Calculated properties

ScF₃ (bulk) (space group Pm-3m), etch reaction ScF3(s) + 2 Hacnac(g) → ScF(acnac)2(g) + 2 HF(g) (acnac = 4-iminopent-2-en-2-olate)
functional: RPBE//r²SCAN+rVV10
remark: only r2SCAN+rVV10 has a lab check's verdict
overall reaction energy per removed atom: 2.37 eV

HfF4(100) with one added HfF4 unit, reaction Hf* + 4 F* + 4 HI(g) → HfI4(g) + 4 HF(g) at the added Hf atom (originally bonded to 6 F), 1.52 nm² cell
functional: RPBE//r²SCAN+rVV10
remark: r2SCAN+rVV10 missed its lab check on which materials etch
overall reaction energy per removed atom: 1.36 eV

amorphous ZrF₄ (a-ZrF₄), reaction Zr* + 4 F* + 4 Hhfac(g) → Zr vacancy + Zr(hfac)4(g) + 4 HF(g) at a top Zr atom (originally bonded to 6 F), 1.39 nm² surface cell
functional: HSE06-D3(BJ)//r²SCAN+rVV10
remark: r2SCAN+rVV10 missed its lab check on which materials etch; one site of one small amorphous model
overall reaction energy per removed atom: 2.33 eV

LiF(100), reaction Li* + F* + Htfac(g) → Li vacancy + Li(tfac)(g) + HF(g) (tfac = trifluoroacetylacetonate) at a top Li atom (originally bonded to 5 F), 1.18 nm² surface cell
functional: RPBE//r²SCAN+rVV10
remark: r2SCAN+rVV10 missed its lab check on which materials etch
overall reaction energy per removed atom: 2.45 eV

GaF₃ (bulk) (space group R-3c), etch reaction GaF3(s) + 2 CH3CN(g) → GaF3(CH3CN)2(g)
functional: ωB97M-V//r²SCAN+rVV10
remark: only r2SCAN+rVV10 has a lab check's verdict
overall reaction energy per removed atom: 1.14 eV

CaO (bulk) (space group Fm-3m), etch reaction CaO(s) + 2 HCl(g) + 2 pyridine(g) → CaCl2(py)2(g) + H2O(g) (py = pyridine)
functional: ωB97M-V//r²SCAN+rVV10
remark: only r2SCAN+rVV10 has a lab check's verdict
overall reaction energy per removed atom: -1.49 eV

bulk LaCl3 (space group P63/m), etch reaction LaCl3(s) + 3 CH3OH(g) → La(OCH3)3(g) + 3 HCl(g)
functional: rev-vdW-DF2//r²SCAN+rVV10
remark: only r2SCAN+rVV10 has a lab check's verdict
overall reaction energy per removed atom: 4.73 eV

α-AlF3(01-12) with one added AlF3 unit, reaction Al* + 3 F* + 2 CH3COOH(g) → AlF(CH3COO)2(g) + 2 HF(g) at the added Al atom (originally bonded to 5 F), 1.92 nm² cell
functional: r²SCAN+rVV10
remark: this method missed its lab check on which materials etch
overall reaction energy per removed atom: 3.07 eV

bulk CuCl2 (space group C2/m), etch reaction CuCl2(s) + HNMe2(g) → CuCl(NMe2)(g) + HCl(g)
functional: HSE06-D3(BJ)//r²SCAN+rVV10
remark: only r2SCAN+rVV10 has a lab check's verdict
overall reaction energy per removed atom: 2.21 eV

bulk W (space group Im-3m), etch reaction W(s) + 5 CO(g) → W(CO)5(g)
functional: rev-vdW-DF2//r²SCAN+rVV10
remark: not checked against measurements
overall reaction energy per removed atom: -2.89 eV

SnF₄ (bulk) (space group I4/mmm), etch reaction SnF4(s) + 3 HCOOH(g) → SnF(HCOO)3(g) + 3 HF(g)
functional: HSE06-D3(BJ)//r²SCAN+rVV10
remark: only r2SCAN+rVV10 has a lab check's verdict
overall reaction energy per removed atom: 1.33 eV

YF₃ (bulk) (space group Pnma), etch reaction YF3(s) + HBr(g) → YF2Br(g) + HF(g)
functional: ωB97M-V//r²SCAN+rVV10
remark: only r2SCAN+rVV10 has a lab check's verdict
overall reaction energy per removed atom: 4.75 eV